First-principles data

According to DFT (r2SCAN), the Pd6La2P(0001) surface (#166) (slab thickness = 5.7 Å) has a work function of 4.3 eV.

According to hybrid DFT (HSE06), the Sn5GeSe6(010) surface (#12) (slab thickness = 6.2 Å) has a work function of 4.4 eV.

At the hybrid DFT (HSE06) level, a film with its surfaces parallel to the (101) planes of Al4Cr (t_film ≈ 12 Å, surface ∥ parent {215}_tet, In replacing the outermost Al) (remark: doubtful) shows a work function of 4.2 eV.

At the vdW-DF3-opt1 level, the ZnBa(110) surface (#221) (slab thickness = 22.6 Å) shows a work function of 2.7 eV.